DFT results

Task: estimate the r²SCAN + T-matrix and Boltzmann transport result for Gd on In's site in ZnInGaO4 (R3m) (ordered model, neutral, 1e20 defects/cm³) (remark: this method missed its lab check; the real, disordered material conducts heat much less well).
Answer: lattice thermal conductivity perpendicular to the c axis at 300 K 24.5 W/(m K) and c-axis lattice thermal conductivity κ_L at 300 K 16.2 W/(m K)

Task: estimate the r²SCAN-D4//ωB97X-D3(BJ) result for the product-complex minimum on the gas-phase potential energy surface for the protolysis YCl₃ + HI → YCl₂I + HCl (singlet) (remark: not checked against measurements).
Answer: H − H(separated reactants) at 298 K -56.9 kJ/mol

Q: What does HSE06 give for a near-interface Si vacancy at pseudomorphic Ge on Si(001) (0.7 Å into the Si from interface 1, at a site bonded to 2 Ge + 2 Si) (remark: one site in one model)?
A: The net magnetic moment (spin only) in charge state -1 is 1 μ_B, the shortest Ge-Ge distance across the vacancy in charge state -1 is 2.82 Å and the largest Hirshfeld atomic magnetic moment, on Si, in charge state -1 is 0.21 μ_B.

Q: What does LAK on r²SCAN geometries give for an O atom (bonded to 2 In and 2 Zn; 2.87 Å from the defect) at an O vacancy holding two H (charge 0; as two H on metals; the missing O was bonded to 2 In and 2 Zn; nearest metals Zn at 2.1 Å, Zn at 2.1 Å, In at 2.2 Å, In at 2.8 Å and Zn at 3.2 Å) in amorphous In-Zn oxide (In:Zn = 1:5) (remark: such values missed their lab check; a learned potential made the glass)?
A: The ¹⁷O quadrupolar coupling constant C_Q is 2.60 MHz.

Task: estimate the LAK on r²SCAN geometries result for an H atom (neighbours In at 1.79 Å (which has 5 O), In at 1.98 Å (5 O); nearest O at 2.47 and 2.52 Å) at an O vacancy with one H 3.8 Å away (charge 0; as H on metal; the missing O was bonded to 2 In and 1 Zn; the metals nearest to the vacant site are Zn at 1.6 Å, Ga at 1.8 Å, Zn at 2.2 Å, Zn at 3.1 Å and In at 3.1 Å) in amorphous multicomponent oxide with In, Ga and Zn cations in a mole ratio of 2:1:2 (remark: not checked against measurements; a learned potential made the glass; this form is never the stable one in HSE06).
Answer: isotropic part of the ¹H hyperfine tensor 8.7 MHz, smallest-magnitude eigenvalue of the ¹H hyperfine matrix 7.7 MHz, principal ¹H hyperfine coupling constant of intermediate magnitude 8.1 MHz and A_max(¹H) (hyperfine principal value of largest magnitude) 10.3 MHz

Q: What does BEEF-vdW on rescaled rev-vdW-DF2 geometries give for Ni in place of one Ti atom 1.0 Å below the Si-terminated C49-TiSi2(021) surface (axes a < c < b) (remark: the same calculation in rev-vdW-DF2 missed its lab check on pure metals; the real surface would probably be partly covered by its own adatoms)?
A: The E_sub (Ni replacing Ti, vs. solid Ti and FM solid Ni) is 1.19 eV and the segregation energy ΔE_seg referenced to a like site 4.5 Å beneath the surface (negative values favour this site) is -1.31 eV.

Q: What does rev-vdW-DF2 give for the SiHCl₃* → SiHCl₂* + Cl* step on NiSi₂(111) with Si termination and 8.7 Cl per nm² preadsorbed (1.15 nm² cell) (remark: this method missed its lab check on clean surfaces' barriers; the barrier may be too high, as the path starts above the reactants' lowest state; the surface itself rearranges; the layer rearranges into a higher form than its reference, and a lower one may exist; it binds differently on the clean surface)?
A: The ΔE_a,app (covered − clean), with gas-phase reference states is 2.42 eV.

Q: What does transition-state theory on rev-vdW-DF2//r²SCAN+rVV10 give for the etch step (*O)3SiF + Cl2(g) → (*O)2SiClF + *OCl (Cl2 breaking the Si-O back bond) on amorphous SiO₂ with 4.1×10¹⁴ F atoms/cm² (at a site where one Si atom starts bonded to F at 1.56, O at 1.61, O at 1.62, O at 1.63 Å, 1.45 nm² cell) (remark: r2SCAN+rVV10 missed its lab check on barriers; a lower path may exist; a spin crossing wasn't calculated; one patch of a glass that a learned potential made; one site of one small amorphous model; the surface is metastable, as it has a lower form)?
A: The log10 of the reaction rate per free site (s⁻¹) from the gas at 1 Torr and 25 °C is -47.9, the log10 of the reaction rate per free site (s⁻¹) from the gas at 1 Torr and 250 °C is -26.3, the log10 of the reaction rate per free site (s⁻¹) from the gas at 1 Torr and 600 °C is -14.7, the log10 of the first-order rate constant in s⁻¹ for reaction of the adsorbed reactant at 25 °C is -42.5, the log10 of the first-order rate constant in s⁻¹ for reaction of the adsorbed reactant at 250 °C is -19.1 and the log10 of the first-order rate constant in s⁻¹ for reaction of the adsorbed reactant at 600 °C is -6.7.

Q: What does RPBE//rev-vdW-DF2 give for COOH adsorbed on the (211) surface of iridium precovered with 1.6 hfac per nm² (1.82 nm² cell, hfac: hexafluoroacetylacetonate) (remark: the same calculation in rev-vdW-DF2 missed its lab check on clean surfaces)?
A: The energy of formation from H₂O(g), CH₄(g) and H₂(g) is 1.28 eV.

Task: estimate the harmonic transition-state theory on r²SCAN+rVV10//rev-vdW-DF2 result for the surface reaction SiH₃CH₃* → CH₃* + SiH₃* on NiSi(111) (Ni/Si termination) precovered with 0.6 iPr-dad/nm² (1.54 nm² cell, iPr-dad: 1,4-diisopropyl-1,4-diazabutadiene) (remark: the same calculation in rev-vdW-DF2 missed its lab check on clean surfaces' barriers; a lower path, on which other bonds change too, may exist).
Answer: log10(k_rev/s⁻¹) at 300 °C, per site at unit coverages -15.1 and log10(reaction probability per collision from the gas) at 300 °C, site blocking by the layer ignored -14.9

Task: estimate the TASK result for a near-interface Si vacancy, SiO₂ on relaxed (001) Si₀.₂₅Ge₀.₇₅ (2.4 Å into the Si0.25Ge0.75 from interface 1, at a site bonded to 2 Ge + 2 Si) (remark: one site in one model; includes a wider rearrangement of the stack; not converged with the cell's size; the same calculation in HSE06 missed its lab check).
Answer: effective electron correlation energy, U_eff, of the defect in charge state -1 0.45 eV

Task: estimate the TASK on r²SCAN geometries result for Si₃Ge:In (P-4m2, [In] = 3.8×10²⁰ cm⁻³, 3.12% of Ge sites) (ordered alloy, periodic array of neutral dopants, at the undoped r2SCAN lattice, no spin-orbit coupling) (remark: not checked against measurements).
Answer: ΔE_VBM (doped minus undoped, host cores aligned) 0.134 eV, spectral weight P_Km(k) of the valence band edge state 85 %, In share of the VB edge 5.9 %, energy shift of the bottom of the conduction band on doping, with the cores of the host atoms lined up 0.026 eV, spectral weight retained by the conduction band edge 99 % and In contribution to the conduction band minimum 0.8 %

Q: What does r2SCAN give for an O atom (bonded to 1 In and 3 Zn; 3.66 Å from the defect) at an O vacancy holding one H (charge -1; as H on metal; the missing O was bonded to 3 Zn; nearest metals Zn at 1.7 Å, Zn at 1.7 Å, Zn at 2.8 Å, Zn at 3.1 Å and In at 3.1 Å) in a-In-Zn-O (cation ratio In:Zn = 1:2) (remark: not checked against measurements; a learned potential made the glass; it may ionize in a larger cell; metals trap two of the electrons, and in HSE06 such forms are almost never as stable as charge +1; includes a lasting rearrangement of the glass; without the cell's charged background, about 0.2 eV higher per unit of positive charge; with the core hole its sign may differ)?
A: The initial-state O 1s core-level binding energy shift relative to the O average in the defect-free film is 0.02 eV and the initial-state O 1s core-level binding energy shift relative to the same atom in the defect-free structure is -0.29 eV.

Task: estimate the LC-ωPBE-D3(BJ)/SMD//B3LYP-D4 result for the aqueous cleavage of the Si-N bond of Si(NH2)2(OH)-N(SiH3)2 (a cluster model of silicon nitride) by water (helped by NH3) (3 further explicit waters, etchant at 1 mol/L, associative path) (remark: this method missed its lab check; probably overstates the barrier, as another protonated group would leave first; ωB97M-V's Si-N barriers are far below those from measured etch rates).
Answer: overall free-energy barrier ΔG‡ (25 °C, largest climb from the reactants or any earlier minimum, even an off-pathway one) 96.5 kJ/mol and log10 of the per-bond transition state theory rate in s⁻¹ at 25 °C in 1 M etchant -4.1

Task: estimate the RPBE//rev-vdW-DF2 result for the reaction Ru(acac)3* → Ru(acac)2* + acac* on Ru(0001) precovered with 15.7 Zn per nm² (1.59 nm² cell, acac: acetylacetonate) (remark: DFT didn't follow the whole path).
Answer: transition-state energy relative to the gas-phase reactant 2.90 eV

Task: estimate the optB88-vdW//rev-vdW-DF2 result for the reaction Al(CH3CH(CH2)CH3)I2* → AlI2* + CH3CH(CH2)CH3* on Al/Cu-terminated η2-CuAl(001) (axes b < c < a) (remark: the same calculation in rev-vdW-DF2 missed its lab check).
Answer: forward activation barrier from the adsorbed reactant 0.60 eV and transition-state energy relative to the gas-phase reactant -2.01 eV

Task: estimate the PBEsol on r²SCAN+rVV10 geometries result for (0001)-oriented wurtzite Al₀.₆₇Sc₀.₃₃N between short-circuited titanium-terminated TiN(111) electrodes (8 cation planes thick, ordered alloy with zigzag chains of the rarer cation, rock-salt TiN strained to fit the film, abrupt single-domain model, with Ta in place of the metal of the electrode's first plane at its top interface, at the top electrode) (remark: the same calculation in r2SCAN+rVV10 missed its lab check; the electrode is strained by up to 5.6%; an electrode reconstructed; includes any change in the interface's bonding).
Answer: ΔΦ_B for electrons (P away from electrode − P toward electrode) -0.81 eV

Q: What does LC-ωPBE-D3(BJ)/SMD//B3LYP-D4 give for the solution-phase reaction CH₃C(O)OOH + Ge(GeH₃)₂(OGeH₃)₂ → CH₃COOH + Ge(GeH₃)(OGeH₃)₃ (solvent: water) (undissociated molecules at 1 mol/L in pure water, no explicit solvent) (remark: checked against only a few measurements)?
A: The G(products) − G(reactants) at 25 °C is -382.2 kJ/mol.

Q: What does r²SCAN with semicore states give for a Ga atom (bonded to 5 O at 1.86 to 2.00 Å) in a-In-Ga-O (cation ratio In:Ga = 1:2) (defect-free, quenched sample 3) (remark: such values missed their lab check; a learned potential made the glass)?
A: The quadrupole interaction constant C_Q of the ⁷¹Ga nucleus is 11.6 MHz.

Q: What does r²SCAN+rVV10 give for HfO₂, tetragonal, S.G. P42/nmc, cation sites 3.12% Mg and 6.25% Ta (stress-free, one quasi-random Hf29Ta2MgO64 cell) (remark: the tetragonal cell is distorted, and is tetragonal only on average; the cell is held, and may deform if free)?
A: The effective infrared-active mode frequency is 134 cm⁻¹.

Task: estimate the r2SCAN result for a Ga atom (bonded to 4 O; 3.50 Å from the defect) at interstitial H (charge +1; as a hydroxyl; nearest metals Zn at 2.4 Å, Ga at 2.4 Å, Ga at 2.6 Å, Zn at 2.6 Å and Ga at 2.8 Å) in amorphous Ga-Zn oxide (Ga:Zn = 2:1) (remark: such values missed their lab check; a learned potential made the glass; includes a lasting rearrangement of the glass).
Answer: quadrupole interaction constant C_Q of the ⁷¹Ga nucleus 16.3 MHz and EFG asymmetry parameter η 0.10

Q: What does RPBE ΔSCF on r²SCAN+rVV10 geometries give for a surface Ti atom (bonded to 5 N, and to C of the adsorbate; 0.1 Å above the adsorbate-free surface's top heavy atom) beside the adsorbed product of the step AlMe2(OiPr) → AlMe(OiPr)* + Me* on bare TiN (100) substrate (coverage 0.86 per nm²) (remark: its lab check passed, but had no case like this; the program warned about the relaxation's electronic state; the product may have lower forms)?
A: The XPS chemical shift of Ti 2p3/2 from the substrate component is 0.22 eV.

Q: What does HSE06 give for manganese incorporated on the gallium sublattice adjacent to calcium incorporated on the gallium sublattice in hexagonal GaN (charge -1, spin 2, about Cs symmetry, nucleus: Ga with 4 N at 1.94 to 1.95 Å, 3.14 Å from the atom with the most spin, mean of 2 alike)?
A: The ⁶⁹Ga quadrupole coupling constant is -4.26 MHz, the EFG asymmetry parameter η is 0.69, the spin density integrated over the atom's Voronoi cell is 0.009 electrons, the s-projected spin magnetization within the atom's PAW sphere is 0.003 electrons, the p-orbital spin population in the atom's PAW sphere is 0.004 electrons and the d contribution to the site's PAW-sphere spin magnetisation is 0.002 electrons.

Task: estimate the LAK ΔSCF on r²SCAN geometries result for an O atom (neighbours Zn at 2.12 Å (which has 4 O), In at 2.12 Å (6 O), In at 2.19 Å (6 O), In at 2.30 Å (6 O)) in a-In-Zn-O (cation ratio In:Zn = 2:1) (defect-free, quenched sample 6) (remark: not checked against measurements; a learned potential made the glass).
Answer: O 1s core-level binding energy shift relative to the O average in the defect-free film -0.24 eV

Task: estimate the LAK on r²SCAN geometries result for an O atom (bonded to 3 In and 1 Ga; to 2 In and 1 Ga without the defect; 3.69 Å from the defect) at interstitial H (charge +1; as a hydroxyl; nearest metals In at 2.6 Å, In at 2.8 Å, In at 2.8 Å, Ga at 3.3 Å and In at 3.6 Å) in a-In-Ga-O (cation ratio In:Ga = 2:1) (remark: such values missed their lab check; a learned potential made the glass).
Answer: ¹⁷O quadrupolar coupling constant C_Q 2.60 MHz

Task: estimate the LDA result for α-In₂Se₃-type Al₂SeTe₂ QL, atomic order Te-Al-Se-Al-Te (bottom first) (in a form that is polar, but stacked as AbBaC, on its own relaxed lattice) (remark: not checked against measurements; the gap closes away from the polar form, so it's sensitive to the k-mesh).
Answer: relative energy with respect to the polar structure 18.84 meV per 5-atom cell

Task: estimate the HSE06 ΔSCF on r²SCAN+rVV10 geometries result for an O atom (bonded to O and Ga of the surface; accepting an H bond from O) of reacted atomic O (turned into HO2 (with OH from the slab, on Ga)) on hydroxylated β-Ga₂O₃(010) at a terminal OH coverage of 5.8 nm⁻² and a bridging OH coverage of 5.8 nm⁻² (coverage 0.73 per nm²) (remark: its lab check passed, but had no case like this; other products may be lower; less sure, as electrons probably drifted into a level that the hole pulls down).
Answer: E_B(O 1s) (adsorbate-free surface E_vac = 0, calibrated to one experimental line) 537.52 eV and XPS chemical shift of O 1s from the substrate component 1.77 eV

Q: What does transition-state theory with Eckart tunneling on ωB97M-V//ωB97X-D3(BJ) give for the protolytic elimination of CH₄ from AlH(CH₃)₂ + CH₃SH to form AlH(CH₃S)(CH₃) in the gas phase (remark: this method missed its lab check on rates)?
A: The log10 P_rxn (per collision, T = 100 °C, high-pressure limit) is -8.0, the log10 P_rxn (per collision, T = 200 °C, high-pressure limit) is -7.5, the log10 P_rxn (per collision, T = 300 °C, high-pressure limit) is -7.1 and the log10 P_rxn (per collision, T = 400 °C, high-pressure limit) is -6.8.

Q: What does r2SCAN give for interstitial O near the interface of amorphous ZrO2 on amorphous SiO2 (0.8 Å into the amorphous ZrO2 from interface 1, bonded to 2 O at charge +2, bonded to 3 Zr at charge -2) (remark: one site in one model; shallow levels aren't counted; the defect moves or rebonds away from this site; its depth differs with its charge)?
A: The stable defect charge at E_F − E_V = 0, with E_V that of a-ZrO₂ is 2 e and the q(E_F = E_CBM), a-ZrO₂ is -2 e.

Task: estimate the ωB97X-D3(BJ) result for the transition structure for formation of NbH₃Cl₂ and SiH₃Cl via gas-phase ligand exchange of NbH₂Cl₃ with SiH₄ (singlet path).
Answer: Nb···Cl separation in the bond undergoing cleavage 2.53 Å, bond order (Mayer) of the Nb–Cl bond undergoing cleavage 0.55, Si···H separation in the bond undergoing cleavage 1.81 Å, bond order (Mayer) of the Si–H bond undergoing cleavage 0.29, interatomic distance R(Nb-H) of the incipient bond 1.77 Å and Mayer bond index for the forming Nb-H bond 0.62

Q: What does r2SCAN give for a free-standing 1.13 nm thick (10-11) film of TaSi2 (P6222) (29 atomic layers, both faces Si-terminated and cut 0.67 Å above the next Si layer, 300 K, current along [1-210], by projection on atomic spheres)?
A: The relative contribution of atomic layer 1 from the top (silicon) to the ballistic conductance is 1.4 %, the relative contribution of atomic layer 2 from the top (silicon) to the ballistic conductance is 2.8 %, the relative contribution of atomic layer 3 from the top (silicon) to the ballistic conductance is 2.6 %, the relative contribution of atomic layer 4 from the top (silicon) to the ballistic conductance is 1.7 %, the relative contribution of atomic layer 5 from the top (tantalum) to the ballistic conductance is 8.6 % and the relative contribution of atomic layer 6 from the top (tantalum) to the ballistic conductance is 6.4 %.

Task: estimate the DD-PBE0 on HSE06 geometries result for Sb on Si's site next to Te on Si's site in diamond cubic Si (Fd-3m) (charge 0, spin 1/2, about C3v symmetry, nucleus: Si with 3 Si at 2.33 to 2.34 Å and 1 Te at 2.57 Å, with the most spin, mean of 3 alike) (remark: the cell is far too small for this state; the isotropic part lacks core polarization).
Answer: isotropic ²⁹Si hyperfine parameter A_iso -8.68 MHz and A_dip(²⁹Si) (A∥ = A_iso + 2A_dip) -9.17 MHz